Simulation summary

| Compound | Symmetry | Functional | V/N [Å³/atom] |
|---|---|---|---|
| NiCu₂I₄ | I4̄2m | MACE-MPA-0 (machine-learned potential) | 31.5 |